Simulation summary

1. monoclinic La3NOS2 in #12, Se substitutional on S (Se_S) (6-fold site), on 1 of 8 sublattice sites: HSE06 hybrid DFT theoretical largest energy gap near the Fermi level 2.884 eV, theoretical E_gap (HOMO-LUMO) 2.884 eV
2. trigonal In3Ga3Se5Te in #156: DD-RSH-CAM theoretical largest energy gap near the Fermi level 1.263 eV, theoretical E_gap (HOMO-LUMO) 1.263 eV
3. tetragonal HfSiSe4 in #88: DFT (PBEsol) atomic volume 21.4 Å³/atom
4. monoclinic ScIrO4(001) surface in #14, 10.5 Å thick: HISS (remark: doubtful) theoretical band gap 0.43 eV
5. Y5PtSe4 in Fmmm, S substituting for Se (site 1 of 2), 1 in 12: r2SCAN meta-GGA ΔE_sub -0.41 eV
6. monoclinic TaW2S4Se2 in #8: rVV10 electronic DOS in a window of about ±0.4 eV centered on the Fermi energy 0.327 states/eV per atom
7. orthorhombic HfWTi2O8 in #65, neutral O vacancy defect (Vac_O) (next to 2 Ti and 1 W), simulation box of 24 atoms: SG4 electronic DOS in a window of about ±0.4 eV centered on the Fermi energy 0.441 states/eV per atom
8. Rb2AgNbS4 in Fddd, (010) surface, 10.1 Å film: r2SCAN meta-GGA electron affinity 3.43 eV
9. tetragonal SrScPd2Al in #119, neutral O in an interstitial position (O_i), 25-atom simulation cell, with respect to the elemental phases: HSE06 hybrid DFT (remark: doubtful: it includes the strain energy of another functional's geometry) E_form -3.76 eV
10. tetragonal V4Fe5Al(110) surface in #123, 6.0 Å thick: r2SCAN+rVV10 (remark: doubtful: it includes the strain energy of another functional's geometry) surface energy σ 2.64 J/m2
11. hexagonal MgY2N in #194, neutral Mg vacancy defect (Vac_Mg), simulation box of 32 atoms: r2SCAN meta-GGA average displacement of first-nearest-neighbor atoms away from the defect site -0.009 Å, largest host-atom relaxation distance 0.085 Å
12. monoclinic K2NaInBr4 in #10, Tl substitutional on In (Tl_In), on 1 of 4 sublattice sites: PET-OMat-S (machine-learned potential) ΔE_sub -0.42 eV
13. tetragonal Cd4ZnTe5(100) surface in #82, 10.1 Å thick: HSE06 hybrid DFT surface energy σ 0.49 J/m2
14. tetragonal LuCuCoP2(100) surface in #119, 7.5 Å thick: DFT (PBEsol) surface energy σ 1.68 J/m2
15. orthorhombic PtNi5Al6 in #65, neutral C in an interstitial position (C_i), simulation box of 36 atoms: r2SCAN+rVV10 electronic DOS in a window of about ±0.4 eV centered on the Fermi energy 0.353 states/eV per atom
16. chalcopyrite zinc tin nitride(110) surface in #122, 6.7 Å thick: AM05 ionisation energy 5.27 eV